Relaxed structures from a DFT study of the reaction O-H* + SiH3(NiPr2) → O-SiH3* + HNiPr2 (first ligand exchange) on dried amorphous SiO2, with strained, exposed Si and 1.4 free OH per nm²

They can include metastable forms, forms that only their symmetry keeps from distorting, and reference structures, such as a clean host or a free molecule. Many lattices were held, and may come from another functional. Learned potentials proposed many of the starting structures, and made any amorphous part.

A slab (6 C, 25 H, 1 N, 58 O and 30 Si atoms), relaxed in r2SCAN+rVV10 with the first 34 atoms held:
120
Lattice="12.0481 0 0 -0.1842 12.0409 0 0 0 27.5" pbc="T T F"
H 6.495 8.504 6
H 1.397 2.37 6.221
H 5.891 4.253 6.189
H 11.44 11.547 6.236
O 0.269 11.59 6.618
O 0.771 2.226 6.933
O 8.161 3.645 7.092
H 10.634 4.226 7.212
Si 6.606 3.958 7.436
Si 6.571 8.685 7.449
Si 0.771 0.764 7.654
O 7.192 10.182 7.744
H 2.94 4.14 7.884
Si 9.444 3.98 8.027
O 5.941 2.668 8.148
O 7.549 7.546 8.092
O 5.076 8.57 8.086
O 2.237 0.405 8.21
O 6.488 5.182 8.481
O 9.145 0.083 8.704
O 11.695 0.874 8.784
O 9.067 5.368 8.81
O 3.884 10.753 8.875
O 9.703 2.679 8.951
Si 7.654 6.183 8.968
Si 7.948 10.878 9
Si 3.326 0.06 9.346
Si 10.2 1.178 9.301
Si 4.285 9.267 9.312
O 8.806 9.659 9.647
O 2.968 8.441 9.835
O 6.863 11.426 10.101
O 5.329 9.28 10.562
O 2.308 11.819 10.685
Si 2.977 4.291 9.355
O 3.074 5.883 9.52
Si 5.341 2.506 9.635
O 4.487 1.139 9.655
O 4.331 3.694 10.011
O 1.74 3.639 10.202
O 7.393 6.402 10.554
Si 2.865 7.039 10.6
O 6.59 2.646 10.651
O 10.456 1.069 10.87
O 1.4 6.806 11.254
Si 9.11 9.526 11.279
O 9.165 3.244 11.55
O 4.097 7.117 11.667
O 10.524 10.167 11.735
Si 7.068 11.622 11.683
Si 7.729 2.518 11.766
Si 1.359 3.321 11.76
O 9.015 7.995 11.787
O 8.109 0.939 11.868
Si 10.449 2.289 11.926
O 11.802 3.149 11.875
Si 7.742 7.003 12.016
Si 5.052 8.415 11.954
O 7.952 10.337 12.089
Si 2.029 0.293 12.164
O 2.094 1.936 12.232
O 6.456 7.867 12.528
O 0.314 11.909 12.502
O 5.791 11.919 12.65
O 1.755 4.636 12.667
Si 1.18 6.182 12.737
O 4.315 9.383 13.01
Si 11.336 10.756 13.02
O 8.071 5.891 13.147
O 7.208 2.974 13.2
O 10.209 1.582 13.338
O 11.717 6.157 13.313
O 2.825 11.64 13.263
O 0.222 9.554 13.573
O 1.944 7.302 13.668
Si 3.61 10.428 14.023
Si 9.334 0.516 14.24
O 10.261 11.323 14.16
Si 6.264 0.074 14.284
H 3.515 5.059 14.321
O 7.696 11.703 14.331
Si 1.199 8.567 14.42
H 4.507 3.634 14.666
Si 7.543 2.65 14.76
Si 8.276 5.693 14.77
H 2.787 2.712 14.904
H 0.343 2.816 14.922
Si 11.416 6.318 14.938
O 2.475 9.548 14.87
O 4.857 11.161 14.869
H 0.932 1.148 15.027
O 6.258 1.573 14.996
C 4.222 4.624 15.029
H 5.12 5.248 15.035
O 9.797 6.196 15.106
O 8.819 1.739 15.255
O 7.857 4.172 15.284
O 0.112 7.759 15.375
H 7.339 7.572 15.521
C 0.876 2.105 15.556
O 7.232 6.621 15.598
O -0.029 5.106 15.781
C 2.292 2.575 15.869
H 0.926 4.833 15.91
H 3.083 0.575 16.096
C 3.647 4.605 16.44
H 2.778 6.583 16.354
H 0.277 1.949 16.457
N 2.317 3.917 16.535
C 3.063 1.516 16.652
H 4.1 1.811 16.831
H 4.484 6.544 16.845
C 3.521 6.038 16.946
H 4.368 4.08 17.091
H 2.586 1.313 17.617
H 3.226 6.097 17.997
Si 1.7 3.946 18.196
H 0.702 2.873 18.374
H 1.062 5.246 18.486
H 2.814 3.741 19.16

A slab (6 C, 25 H, 1 N, 58 O and 30 Si atoms), relaxed in r2SCAN+rVV10 with the first 34 atoms held:
120
Lattice="12.0481 0 0 -0.1842 12.0409 0 0 0 27.5" pbc="T T F"
H 6.495 8.504 6
H 1.397 2.37 6.221
H 5.891 4.253 6.189
H 11.44 11.547 6.236
O 0.269 11.59 6.618
O 0.771 2.226 6.933
O 8.161 3.645 7.092
H 10.634 4.226 7.212
Si 6.606 3.958 7.436
Si 6.571 8.685 7.449
Si 0.771 0.764 7.654
O 7.192 10.182 7.744
H 2.94 4.14 7.884
Si 9.444 3.98 8.027
O 5.941 2.668 8.148
O 7.549 7.546 8.092
O 5.076 8.57 8.086
O 2.237 0.405 8.21
O 6.488 5.182 8.481
O 9.145 0.083 8.704
O 11.695 0.874 8.784
O 9.067 5.368 8.81
O 3.884 10.753 8.875
O 9.703 2.679 8.951
Si 7.654 6.183 8.968
Si 7.948 10.878 9
Si 3.326 0.06 9.346
Si 10.2 1.178 9.301
Si 4.285 9.267 9.312
O 8.806 9.659 9.647
O 2.968 8.441 9.835
O 6.863 11.426 10.101
O 5.329 9.28 10.562
O 2.308 11.819 10.685
Si 2.981 4.299 9.351
O 3.097 5.89 9.513
Si 5.34 2.505 9.636
O 4.488 1.137 9.652
O 4.324 3.688 10.012
O 1.733 3.666 10.197
O 7.402 6.396 10.558
Si 2.866 7.039 10.596
O 6.583 2.653 10.657
O 10.461 1.073 10.869
O 1.394 6.789 11.229
Si 9.105 9.529 11.279
O 9.164 3.25 11.532
Si 1.355 3.334 11.75
O 4.088 7.123 11.674
O 10.516 10.183 11.725
Si 7.067 11.625 11.682
O 8.115 0.939 11.844
Si 7.732 2.517 11.761
O 9.016 7.999 11.787
Si 10.445 2.297 11.918
O 11.801 3.155 11.869
Si 7.748 7 12.023
Si 5.052 8.418 11.956
O 7.943 10.334 12.088
Si 2.026 0.306 12.156
O 2.102 1.952 12.21
O 6.453 7.857 12.526
O 0.305 11.938 12.485
O 5.791 11.938 12.646
O 1.744 4.645 12.676
Si 1.156 6.198 12.723
O 4.321 9.399 13.007
Si 11.335 10.776 13.003
O 7.232 2.96 13.205
O 8.093 5.899 13.163
O 10.194 1.601 13.333
O 11.699 6.171 13.302
O 2.819 11.657 13.26
O 0.235 9.584 13.544
O 1.925 7.328 13.637
H 4.009 5.098 13.776
Si 3.607 10.442 14.019
H 4.531 3.44 14.129
O 10.265 11.337 14.15
Si 9.336 0.523 14.241
Si 6.263 0.087 14.282
O 7.696 11.715 14.315
Si 1.188 8.588 14.408
H 0.551 2.647 14.471
C 4.502 4.46 14.515
H 5.528 4.817 14.605
H 3.036 2.274 14.841
Si 7.559 2.646 14.769
Si 8.319 5.687 14.785
H 2.017 4.369 14.927
Si 11.464 6.312 14.949
O 2.472 9.56 14.859
O 4.848 11.184 14.864
H 0.983 1.023 15.031
O 6.263 1.58 15.005
O 9.843 6.15 15.133
O 8.829 1.73 15.271
C 0.962 2.08 15.309
O 7.878 4.166 15.285
O 0.089 7.8 15.352
O 7.287 6.62 15.621
H 3.236 6.651 15.609
H 7.46 7.564 15.642
C 2.371 2.523 15.676
O 0.203 5.162 15.695
N 2.414 4.032 15.805
C 3.819 4.585 15.87
H 0.275 2.198 16.15
C 3.82 6.042 16.306
H 4.849 6.408 16.284
H 4.343 3.992 16.624
H 2.825 0.728 16.729
C 2.863 1.804 16.92
H 3.896 2.05 17.171
Si 1.154 4.764 17.18
H 3.428 6.172 17.314
H 0.125 3.807 17.665
H 1.051 6.177 17.651
H 2.234 2.023 17.784
H 2.249 4.377 18.169

A slab (6 C, 25 H, 1 N, 58 O and 30 Si atoms), relaxed in r2SCAN+rVV10 with the first 34 atoms held:
120
Lattice="12.0481 0 0 -0.1842 12.0409 0 0 0 27.5" pbc="T T F"
H 6.495 8.504 6
H 1.397 2.37 6.221
H 5.891 4.253 6.189
H 11.44 11.547 6.236
O 0.269 11.59 6.618
O 0.771 2.226 6.933
O 8.161 3.645 7.092
H 10.634 4.226 7.212
Si 6.606 3.958 7.436
Si 6.571 8.685 7.449
Si 0.771 0.764 7.654
O 7.192 10.182 7.744
H 2.94 4.14 7.884
Si 9.444 3.98 8.027
O 5.941 2.668 8.148
O 7.549 7.546 8.092
O 5.076 8.57 8.086
O 2.237 0.405 8.21
O 6.488 5.182 8.481
O 9.145 0.083 8.704
O 11.695 0.874 8.784
O 9.067 5.368 8.81
O 3.884 10.753 8.875
O 9.703 2.679 8.951
Si 7.654 6.183 8.968
Si 7.948 10.878 9
Si 3.326 0.06 9.346
Si 10.2 1.178 9.301
Si 4.285 9.267 9.312
O 8.806 9.659 9.647
O 2.968 8.441 9.835
O 6.863 11.426 10.101
O 5.329 9.28 10.562
O 2.308 11.819 10.685
Si 2.974 4.296 9.353
O 3.063 5.888 9.528
Si 5.339 2.509 9.637
O 4.487 1.141 9.653
O 4.327 3.697 10.007
O 1.734 3.648 10.198
O 7.392 6.406 10.552
Si 2.861 7.044 10.61
O 6.584 2.661 10.659
O 10.468 1.075 10.869
O 1.402 6.811 11.284
Si 9.109 9.533 11.279
O 9.173 3.252 11.532
O 4.094 7.125 11.674
O 10.522 10.178 11.731
Si 7.073 11.631 11.681
O 8.12 0.945 11.835
Si 7.738 2.523 11.757
Si 1.367 3.324 11.757
O 9.019 8 11.785
Si 10.453 2.298 11.919
O 11.81 3.154 11.882
Si 7.743 7.009 12.011
Si 5.053 8.421 11.957
O 7.95 10.34 12.088
Si 2.034 0.302 12.16
O 2.109 1.943 12.214
O 6.458 7.87 12.529
O 0.315 11.928 12.49
O 5.8 11.942 12.648
O 1.767 4.633 12.673
Si 1.199 6.175 12.767
O 4.325 9.393 13.016
Si 11.344 10.772 13.009
O 8.075 5.894 13.139
O 7.247 2.966 13.205
O 2.834 11.644 13.249
O 10.201 1.599 13.334
O 11.742 6.109 13.372
O 0.242 9.569 13.543
O 1.941 7.308 13.698
H 4.449 3.522 13.935
H 3.827 5.18 13.982
Si 3.621 10.447 14.023
Si 9.348 0.526 14.247
O 10.276 11.336 14.156
Si 6.274 0.093 14.283
O 7.708 11.721 14.315
Si 1.206 8.595 14.419
C 4.449 4.453 14.509
H 5.465 4.854 14.513
H 0.769 2.217 14.645
H 3.27 1.905 14.843
Si 7.566 2.652 14.768
Si 8.261 5.705 14.763
O 2.48 9.571 14.87
O 4.868 11.179 14.864
O 6.277 1.584 15.006
Si 11.392 6.378 14.956
O 9.778 6.234 15.105
H 1.218 0.603 15.224
O 8.84 1.739 15.275
H 2.013 4.025 15.342
O 7.893 4.176 15.284
H 7.2 7.561 15.426
O 0.082 7.818 15.368
C 1.234 1.669 15.472
O 7.199 6.614 15.581
C 2.659 2.135 15.736
C 3.94 4.258 15.937
O 0.024 5.234 15.867
N 2.638 3.577 16.009
H 3.07 6.217 16.175
H 0.616 1.82 16.361
H 4.655 3.629 16.484
C 3.845 5.601 16.646
H 4.793 6.141 16.581
H 3.215 0.3 16.74
C 3.244 1.378 16.921
H 4.287 1.646 17.106
Si 0.01 4.928 17.497
H 0.005 3.475 17.737
H 3.579 5.469 17.697
H 2.664 1.597 17.823
H 10.8 5.516 18.027
H 1.156 5.578 18.159

A slab (6 C, 25 H, 1 N, 58 O and 30 Si atoms), relaxed in r2SCAN+rVV10 with the first 34 atoms held:
120
Lattice="12.0481 0 0 -0.1842 12.0409 0 0 0 27.5" pbc="T T F"
H 6.495 8.504 6
H 1.397 2.37 6.221
H 5.891 4.253 6.189
H 11.44 11.547 6.235
O 0.269 11.591 6.618
O 0.771 2.226 6.933
O 8.161 3.645 7.092
H 10.633 4.226 7.212
Si 6.606 3.958 7.436
Si 6.571 8.685 7.449
Si 0.771 0.764 7.654
O 7.192 10.182 7.743
H 2.94 4.14 7.884
Si 9.444 3.98 8.027
O 5.941 2.668 8.148
O 7.549 7.546 8.092
O 5.076 8.57 8.086
O 2.237 0.405 8.21
O 6.488 5.182 8.481
O 9.145 0.083 8.704
O 11.695 0.874 8.784
O 9.067 5.368 8.81
O 3.884 10.753 8.875
O 9.703 2.679 8.951
Si 7.654 6.183 8.968
Si 7.948 10.878 9
Si 3.326 0.06 9.347
Si 10.2 1.178 9.301
Si 4.285 9.267 9.312
O 8.806 9.659 9.647
O 2.968 8.441 9.835
O 6.863 11.426 10.101
O 5.329 9.28 10.562
O 2.308 11.819 10.685
Si 2.976 4.296 9.355
O 3.062 5.889 9.526
Si 5.34 2.509 9.635
O 4.485 1.143 9.653
O 4.332 3.7 10.007
O 1.742 3.641 10.205
O 7.388 6.408 10.549
Si 2.86 7.043 10.61
O 6.59 2.656 10.651
O 10.468 1.079 10.869
O 1.404 6.799 11.287
Si 9.112 9.528 11.278
O 9.171 3.251 11.542
O 4.097 7.122 11.67
O 10.528 10.168 11.731
Si 7.075 11.628 11.681
O 8.118 0.944 11.844
Si 7.735 2.523 11.76
Si 1.37 3.324 11.765
O 9.017 7.996 11.784
Si 10.456 2.3 11.921
O 11.812 3.16 11.883
Si 7.739 7.008 12.011
Si 5.053 8.421 11.955
O 7.957 10.342 12.087
Si 2.034 0.296 12.162
O 2.102 1.937 12.229
O 6.459 7.876 12.524
O 0.318 11.916 12.497
O 5.801 11.931 12.648
O 1.795 4.627 12.681
Si 1.208 6.169 12.776
O 4.318 9.392 13.01
Si 11.344 10.759 13.013
O 8.057 5.882 13.129
O 7.22 2.967 13.199
O 10.208 1.588 13.329
O 2.833 11.648 13.26
O 11.761 6.098 13.388
O 0.24 9.558 13.554
O 1.959 7.309 13.692
Si 3.618 10.439 14.024
Si 9.347 0.521 14.241
O 10.273 11.328 14.156
Si 6.277 0.083 14.282
O 7.709 11.711 14.319
Si 1.207 8.58 14.424
Si 7.561 2.656 14.76
H 0.225 2.967 14.817
Si 8.264 5.713 14.754
H 0.756 1.28 14.91
H 2.676 2.867 14.866
O 2.481 9.565 14.874
O 4.868 11.171 14.866
O 6.276 1.576 15
H 2.953 5.06 14.988
Si 11.392 6.347 14.987
O 9.762 6.284 15.073
O 8.835 1.742 15.259
O 7.883 4.182 15.269
C 0.727 2.232 15.448
O 0.104 7.792 15.377
H 4.727 3.459 15.532
O 7.202 6.63 15.572
H 7.371 7.575 15.586
C 2.146 2.662 15.805
H 5.308 5.119 15.757
H 2.932 0.654 15.877
O 11.882 5.184 15.955
C 4.611 4.366 16.129
H 0.748 4.791 16.119
C 3.19 4.907 16.05
H 3.739 6.971 16.221
H 0.115 2.095 16.344
C 2.878 1.531 16.527
N 2.155 3.959 16.556
C 3.102 6.256 16.749
H 3.897 1.805 16.804
H 2.082 6.646 16.768
H 4.888 4.137 17.164
H 2.339 1.228 17.431
H 3.465 6.2 17.78
Si 1.861 3.88 18.286
H 0.838 2.835 18.506
H 1.34 5.179 18.756
H 3.069 3.54 19.085

A slab (6 C, 25 H, 1 N, 58 O and 30 Si atoms), relaxed in r2SCAN+rVV10 with the first 34 atoms held:
120
Lattice="12.0481 0 0 -0.1842 12.0409 0 0 0 27.5" pbc="T T F"
H 6.495 8.504 6
H 1.397 2.37 6.221
H 5.891 4.253 6.189
H 11.44 11.547 6.235
O 0.269 11.591 6.618
O 0.771 2.226 6.933
O 8.161 3.645 7.092
H 10.633 4.226 7.212
Si 6.606 3.958 7.436
Si 6.571 8.685 7.449
Si 0.771 0.764 7.654
O 7.192 10.182 7.743
H 2.94 4.14 7.884
Si 9.444 3.98 8.027
O 5.941 2.668 8.148
O 7.549 7.546 8.092
O 5.076 8.57 8.086
O 2.237 0.405 8.21
O 6.488 5.182 8.481
O 9.145 0.083 8.704
O 11.695 0.874 8.784
O 9.067 5.368 8.81
O 3.884 10.753 8.875
O 9.703 2.679 8.951
Si 7.654 6.183 8.968
Si 7.948 10.878 9
Si 3.326 0.06 9.347
Si 10.2 1.178 9.301
Si 4.285 9.267 9.312
O 8.806 9.659 9.647
O 2.968 8.441 9.835
O 6.863 11.426 10.101
O 5.329 9.28 10.562
O 2.308 11.819 10.685
Si 2.978 4.291 9.352
O 3.074 5.884 9.515
Si 5.34 2.505 9.634
O 4.486 1.14 9.652
O 4.332 3.695 10.009
O 1.74 3.635 10.194
O 6.591 2.644 10.647
O 7.395 6.399 10.555
Si 2.864 7.039 10.596
O 10.453 1.068 10.87
O 1.396 6.806 11.246
Si 9.108 9.526 11.279
O 9.164 3.244 11.544
O 4.095 7.115 11.663
O 10.523 10.166 11.731
Si 7.067 11.623 11.683
Si 7.727 2.519 11.763
Si 1.358 3.32 11.752
O 9.014 7.995 11.786
O 8.109 0.94 11.867
Si 10.448 2.291 11.922
O 11.802 3.149 11.865
Si 7.741 7.003 12.018
Si 5.05 8.414 11.952
O 7.951 10.337 12.088
Si 2.027 0.294 12.162
O 2.094 1.937 12.225
O 6.453 7.865 12.525
O 0.311 11.911 12.497
O 5.787 11.922 12.644
O 1.754 4.637 12.656
Si 1.178 6.181 12.728
O 4.311 9.384 13.005
Si 11.333 10.759 13.016
O 7.204 2.98 13.194
O 8.074 5.896 13.155
O 10.209 1.589 13.336
O 11.717 6.15 13.311
O 2.823 11.642 13.261
O 0.216 9.557 13.574
O 1.938 7.305 13.658
Si 3.607 10.428 14.019
Si 9.327 0.522 14.233
O 10.253 11.327 14.151
Si 6.257 0.078 14.279
H 3.506 5.283 14.292
O 7.689 11.709 14.324
H 4.364 3.735 14.354
Si 1.195 8.567 14.416
Si 7.53 2.654 14.755
H 0.487 2.828 14.779
Si 8.282 5.692 14.776
H 2.92 2.606 14.902
C 4.217 4.688 14.866
H 5.173 5.218 14.859
Si 11.427 6.307 14.936
O 2.472 9.547 14.865
O 4.854 11.161 14.863
H 0.968 1.136 14.998
O 6.244 1.578 14.988
O 9.811 6.168 15.114
O 8.809 1.744 15.246
O 7.838 4.175 15.283
O 0.11 7.755 15.371
C 0.944 2.121 15.473
O 7.258 6.634 15.613
H 7.422 7.581 15.596
C 2.366 2.53 15.842
O 0.006 5.102 15.778
H 0.964 4.838 15.86
H 3.065 0.509 16.162
H 0.293 2.052 16.348
C 3.76 4.551 16.314
N 2.419 3.896 16.461
H 2.959 6.554 16.486
C 3.039 1.46 16.7
H 4.706 6.422 16.776
H 4.069 1.723 16.949
H 4.51 3.945 16.853
C 3.742 5.939 16.945
H 2.485 1.292 17.63
H 3.57 5.92 18.024
Si 1.819 3.967 18.126
H 0.736 2.976 18.289
H 1.285 5.31 18.425
H 2.905 3.659 19.096

A slab (6 C, 25 H, 1 N, 58 O and 30 Si atoms), relaxed in r2SCAN+rVV10 with the first 34 atoms held:
120
Lattice="12.0481 0 0 -0.1842 12.0409 0 0 0 27.5" pbc="T T F"
H 6.495 8.504 6
H 1.397 2.37 6.221
H 5.891 4.253 6.189
H 11.44 11.547 6.235
O 0.269 11.591 6.618
O 0.771 2.226 6.933
O 8.161 3.645 7.092
H 10.633 4.226 7.212
Si 6.606 3.958 7.436
Si 6.571 8.685 7.449
Si 0.771 0.764 7.654
O 7.192 10.182 7.743
H 2.94 4.14 7.884
Si 9.444 3.98 8.027
O 5.941 2.668 8.148
O 7.549 7.546 8.092
O 5.076 8.57 8.086
O 2.237 0.405 8.21
O 6.488 5.182 8.481
O 9.145 0.083 8.704
O 11.695 0.874 8.784
O 9.067 5.368 8.81
O 3.884 10.753 8.875
O 9.703 2.679 8.951
Si 7.654 6.183 8.968
Si 7.948 10.878 9
Si 3.326 0.06 9.347
Si 10.2 1.178 9.301
Si 4.285 9.267 9.312
O 8.806 9.659 9.647
O 2.968 8.441 9.835
O 6.863 11.426 10.101
O 5.329 9.28 10.562
O 2.308 11.819 10.685
Si 2.983 4.293 9.351
O 3.092 5.885 9.509
Si 5.342 2.502 9.634
O 4.488 1.137 9.651
O 4.333 3.691 10.011
O 1.741 3.645 10.193
O 6.596 2.638 10.644
O 7.394 6.4 10.554
Si 2.868 7.036 10.592
O 10.459 1.074 10.871
O 1.396 6.786 11.23
Si 9.108 9.528 11.279
O 9.168 3.246 11.544
O 4.094 7.118 11.664
O 10.522 10.168 11.734
Si 7.066 11.623 11.683
Si 7.732 2.518 11.761
Si 1.367 3.323 11.752
O 9.015 7.996 11.785
O 8.113 0.937 11.871
Si 10.455 2.298 11.923
O 11.809 3.158 11.871
Si 7.742 7.004 12.016
Si 5.05 8.416 11.954
O 7.949 10.337 12.088
Si 2.026 0.293 12.161
O 2.095 1.934 12.212
O 6.454 7.865 12.525
O 0.311 11.908 12.505
O 5.784 11.927 12.642
O 1.783 4.636 12.656
Si 1.192 6.177 12.722
O 4.319 9.386 13.013
Si 11.327 10.761 13.023
O 7.205 2.98 13.19
O 8.077 5.897 13.151
O 10.214 1.595 13.338
O 11.739 6.118 13.324
O 2.823 11.637 13.254
O 1.937 7.331 13.624
O 0.195 9.556 13.599
Si 3.605 10.431 14.022
Si 9.321 0.529 14.227
O 10.244 11.333 14.152
Si 6.25 0.085 14.278
O 7.682 11.715 14.323
Si 1.195 8.566 14.415
H 3.089 5.212 14.706
Si 7.526 2.657 14.752
Si 8.286 5.691 14.771
H 2.608 2.171 14.931
Si 11.441 6.285 14.944
O 2.468 9.549 14.866
O 4.845 11.176 14.867
O 6.237 1.586 14.987
H 0.985 2.894 14.981
O 9.823 6.146 15.104
O 8.805 1.749 15.242
H 4.754 5.611 15.163
O 7.829 4.178 15.281
H 1.227 1.2 15.439
O 0.133 7.725 15.376
C 1.665 2.203 15.485
C 3.749 5.412 15.549
H 7.385 7.586 15.549
O 7.27 6.635 15.612
O -0.006 5.069 15.8
H 4.008 3.334 15.924
H 0.924 4.908 16.08
H 3.405 6.321 16.055
C 3.753 4.228 16.504
C 1.88 2.607 16.94
N 2.383 4.004 17.054
H 5.81 4.496 17.112
H 3.744 1.508 17.188
H 0.895 2.614 17.426
H 2.299 0.596 17.624
C 4.826 4.394 17.578
C 2.761 1.587 17.662
H 4.663 5.305 18.165
H 4.849 3.544 18.264
H 2.241 6.273 18.365
Si 1.942 4.83 18.526
H 2.905 1.854 18.713
H 0.489 4.624 18.711
H 2.637 4.352 19.753

A slab (6 C, 25 H, 1 N, 58 O and 30 Si atoms), relaxed in r2SCAN+rVV10 with the first 34 atoms held:
120
Lattice="12.0481 0 0 -0.1842 12.0409 0 0 0 27.5" pbc="T T F"
H 6.495 8.504 6
H 1.397 2.37 6.221
H 5.891 4.253 6.189
H 11.44 11.547 6.236
O 0.269 11.59 6.618
O 0.771 2.226 6.933
O 8.161 3.645 7.092
H 10.634 4.226 7.212
Si 6.606 3.958 7.436
Si 6.571 8.685 7.449
Si 0.771 0.764 7.654
O 7.192 10.182 7.744
H 2.94 4.14 7.884
Si 9.444 3.98 8.027
O 5.941 2.668 8.148
O 7.549 7.546 8.092
O 5.076 8.57 8.086
O 2.237 0.405 8.21
O 6.488 5.182 8.481
O 9.145 0.083 8.704
O 11.695 0.874 8.784
O 9.067 5.368 8.81
O 3.884 10.753 8.875
O 9.703 2.679 8.951
Si 7.654 6.183 8.968
Si 7.948 10.878 9
Si 3.326 0.06 9.346
Si 10.2 1.178 9.301
Si 4.285 9.267 9.312
O 8.806 9.659 9.647
O 2.968 8.441 9.835
O 6.863 11.426 10.101
O 5.329 9.28 10.562
O 2.308 11.819 10.685
Si 2.982 4.294 9.352
O 3.079 5.886 9.518
Si 5.341 2.504 9.634
O 4.486 1.139 9.652
O 4.334 3.694 10.011
O 1.742 3.641 10.194
O 6.595 2.64 10.644
O 7.394 6.402 10.554
Si 2.862 7.039 10.6
O 10.457 1.073 10.871
O 1.396 6.795 11.252
Si 9.109 9.527 11.278
O 9.168 3.246 11.543
O 4.092 7.121 11.669
O 10.524 10.168 11.728
Si 7.068 11.623 11.683
Si 7.732 2.521 11.761
Si 1.368 3.324 11.753
O 9.015 7.997 11.786
O 8.111 0.94 11.873
Si 10.455 2.297 11.922
O 11.81 3.157 11.868
Si 7.739 7.006 12.016
Si 5.049 8.418 11.955
O 7.953 10.339 12.088
Si 2.027 0.297 12.16
O 2.101 1.938 12.22
O 6.453 7.87 12.525
O 0.311 11.913 12.496
O 5.786 11.922 12.642
O 1.782 4.634 12.661
Si 1.193 6.174 12.741
O 4.313 9.391 13.01
Si 11.33 10.764 13.014
O 7.204 2.987 13.189
O 8.069 5.897 13.15
O 10.216 1.595 13.336
O 2.82 11.646 13.262
O 11.744 6.109 13.351
O 0.209 9.561 13.579
O 1.938 7.323 13.652
Si 3.605 10.436 14.022
O 10.248 11.332 14.146
Si 9.325 0.528 14.227
Si 6.256 0.082 14.276
O 7.687 11.711 14.325
Si 1.194 8.575 14.418
H 0.747 2.966 14.639
H 4.017 4.104 14.652
Si 7.53 2.661 14.75
Si 8.272 5.701 14.773
H 0.918 1.22 14.905
H 3.063 5.568 14.933
O 2.469 9.556 14.868
O 4.848 11.175 14.867
O 6.244 1.583 14.979
Si 11.42 6.312 14.963
O 9.798 6.195 15.106
O 8.807 1.75 15.239
O 7.839 4.181 15.279
C 3.864 4.946 15.334
H 4.782 5.541 15.338
C 0.917 2.198 15.395
H 3.037 2.444 15.386
O 0.116 7.757 15.377
O 7.237 6.63 15.607
H 7.376 7.58 15.583
O -0.061 5.123 15.87
H 0.864 4.814 16.027
H 0.067 2.228 16.085
C 2.234 2.416 16.132
H 2.567 0.309 16.498
C 3.542 4.485 16.749
H 4.957 2.836 16.765
N 2.246 3.745 16.815
C 2.503 1.239 17.071
H 5.612 4.373 17.341
C 4.727 3.73 17.35
H 3.382 5.389 17.354
H 3.433 1.357 17.628
H 1.685 1.119 17.79
H 0.154 3.184 18.324
H 4.536 3.426 18.383
Si 1.459 3.875 18.374
H 1.277 5.32 18.641
H 2.247 3.299 19.499

A slab (10 H, 58 O and 30 Si atoms), relaxed in r2SCAN+rVV10 with the first 34 atoms held:
98
Lattice="12.0481 0 0 -0.1842 12.0409 0 0 0 27.5" pbc="T T F"
H 6.495 8.504 6
H 1.397 2.37 6.221
H 5.891 4.253 6.189
H 11.44 11.547 6.235
O 0.269 11.591 6.618
O 0.771 2.226 6.933
O 8.161 3.645 7.092
H 10.633 4.226 7.212
Si 6.606 3.958 7.436
Si 6.571 8.685 7.449
Si 0.771 0.764 7.654
O 7.192 10.182 7.743
H 2.94 4.14 7.884
Si 9.444 3.98 8.027
O 5.941 2.668 8.148
O 7.549 7.546 8.092
O 5.076 8.57 8.086
O 2.237 0.405 8.21
O 6.488 5.182 8.481
O 9.145 0.083 8.704
O 11.695 0.874 8.784
O 9.067 5.368 8.81
O 3.884 10.753 8.875
O 9.703 2.679 8.951
Si 7.654 6.183 8.968
Si 7.948 10.878 9
Si 3.326 0.06 9.347
Si 10.2 1.178 9.301
Si 4.285 9.267 9.312
O 8.806 9.659 9.647
O 2.968 8.441 9.835
O 6.863 11.426 10.101
O 5.329 9.28 10.562
O 2.308 11.819 10.685
Si 2.978 4.296 9.354
O 3.065 5.889 9.522
Si 5.34 2.508 9.635
O 4.485 1.142 9.652
O 4.333 3.7 10.007
O 1.744 3.642 10.203
O 6.591 2.65 10.648
O 7.392 6.403 10.553
Si 2.859 7.042 10.606
O 10.467 1.078 10.87
O 1.403 6.8 11.28
Si 9.108 9.529 11.279
O 9.17 3.251 11.538
O 4.093 7.121 11.669
O 10.524 10.169 11.729
Si 7.071 11.627 11.682
O 8.121 0.941 11.849
Si 7.736 2.52 11.757
Si 1.371 3.326 11.764
O 9.013 7.997 11.787
Si 10.457 2.303 11.918
O 11.81 3.166 11.879
Si 7.737 7.009 12.013
Si 5.045 8.421 11.954
O 7.95 10.338 12.087
Si 2.031 0.297 12.162
O 2.095 1.937 12.228
O 6.448 7.864 12.526
O 0.314 11.916 12.497
O 5.792 11.935 12.641
O 1.785 4.63 12.679
Si 1.206 6.168 12.767
O 4.308 9.399 12.998
Si 11.339 10.762 13.011
O 8.064 5.895 13.146
O 7.223 2.971 13.195
O 10.215 1.605 13.336
O 2.827 11.647 13.26
O 11.741 6.114 13.354
O 0.225 9.558 13.561
O 1.945 7.308 13.69
Si 3.61 10.439 14.023
O 10.263 11.336 14.147
Si 9.338 0.529 14.228
Si 6.263 0.087 14.275
O 7.7 11.73 14.304
Si 1.202 8.581 14.42
Si 7.543 2.647 14.757
Si 8.259 5.694 14.764
O 2.472 9.563 14.87
O 4.861 11.172 14.864
O 6.26 1.579 14.995
Si 11.409 6.352 14.954
H 7.318 9.161 15.047
O 9.799 6.139 15.114
O 8.83 1.747 15.256
O 7.855 4.17 15.28
O 0.088 7.787 15.369
H 5.179 8.086 15.451
O 7.27 6.658 15.571
Si 6.607 8.131 15.837
O 0.112 5.259 15.888
H 11.74 4.401 15.992
H 6.72 8.44 17.28
